r²SCAN gives a Ga atom (bonded to 4 O; to 5 O without the defect; 3.94 Å from the defect) at an O vacancy with one H 2.1 Å away (charge -1; as H on metal; the missing O was bonded to 3 Ga; the metals nearest to the vacant site are Ga at 1.5 Å, Ga at 1.7 Å, Ga at 2.5 Å, Ga at 3.5 Å and Zn at 3.5 Å) in amorphous Ga-Zn oxide (Ga:Zn = 5:1) (remark: not checked against measurements; a learned potential made the glass; metals trap two of the electrons; without the cell's charged background, about 0.2 eV higher per unit of positive charge; with the core hole its sign may differ) an initial-state chemical shift of the Ga 1s binding energy from its mean in the defect-free film of -0.12 eV and an initial-state contribution to the Ga 1s binding energy shift, referenced to the same atom with no defect present of -0.21 eV.
r²SCAN predicts that a Ga atom (neighbours O at 1.82, 1.84, 1.90 and 1.95 Å; nearest metal Ga at 3.06 Å; 2.1 Å from the defect) at an O vacancy (charge +2; the missing O was bonded to 2 Ga and 1 Zn; nearest metals Zn at 2.1 Å, Ga at 2.1 Å, Ga at 2.5 Å, Ga at 3.1 Å and Ga at 3.7 Å) in a-GaZnO (Ga:Zn = 1:1) (remark: not checked against measurements; a learned potential made the glass; includes a lasting rearrangement of the glass; without the cell's charged background, about 0.2 eV higher per unit of positive charge; with the core hole its sign may differ) has an initial-state chemical shift of the Ga 1s binding energy from its mean in the defect-free film of 0.68 eV and an initial-state contribution to the Ga 1s binding energy shift, referenced to the same atom with no defect present of 0.62 eV.